Calculated properties

HSE06 run on cubic TaV3N (space group Pm-3m, #221) finished: formation energy = -0.53 eV/atom
rev-vdW-DF2 run on monoclinic PtTiS2Se2 (space group Cm, #8) finished: lowest optical phonon at the zone centre (negative if imaginary) = 92.04 cm⁻¹, mean lattice thermal conductivity at 300 K = 10.45 W/(m K), mean lattice thermal conductivity at 300 K with a single isotope of each element = 10.66 W/(m K)
r²SCAN run on hexagonal LiIBr2 (space group P6_3/mmc, #194), [1-100] axis strained uniaxially by +1% finished: energy relative to the unstrained cell = 0.179 meV/atom, uniaxial stress, positive in tension = 0.179 GPa
r²SCAN run on Y2ZnGeO6 (space group R3) finished: electron effective mass = 0.48 m_e
HSE06 run on tetragonal InRhIrTi (space group I-4m2, #119), +1% equibiaxial strain in (001), other strain components zero finished: lowest optical phonon at the zone centre (negative if imaginary) = 134.0 cm⁻¹
r2SCAN+SOC run on tetragonal LuNaK2F6 (space group I4/m, #87) finished: formation energy = -3.56 eV/atom
optB88-vdW run on CdHgS2 (space group P-4m2), at 2 GPa finished: calculated band gap = 0.31 eV
SevenNet-l3i5+D3(BJ) (machine-learned potential) run on rhombohedral zinc indium sulfide (space group R3m, #160) (remark: without LO-TO splitting) finished: highest zone-center phonon = 343 cm-1
PBEsol run on monoclinic Sn2BaCs2Te4 (space group C2/m, #12) (remark: doubtful) finished: mean electronic relative permittivity = 8.502, long-wavelength refractive index (mean over directions) = 2.916
SCAN0 run on Rb2TiCl4Br2 (space group I4/mmm), +1.6% biaxial strain in the (001) plane finished: calculated smallest direct gap = 4.058 eV
rev-vdW-DF2 run on rhombohedral indium monotelluride (InTe) (space group R3m, #160), (0001) biaxial strain, ε = -4.5% finished: lowest optical phonon at the zone centre (negative if imaginary) = 31.79 cm⁻¹
r2SCAN+D3(BJ) run on trigonal ordered Ga0.875Al0.125Te (space group P3m1, #156), in the unit cell of Ga7AlSe8 finished: calculated smallest direct gap = 2.372 eV